When a neutral S-on-Sn antisite defect in PbSnS₂ [P-1] (32-atom supercell, elemental reference states) is calculated with PBEsol (remark: doubtful), the formation enthalpy is 1.45 eV.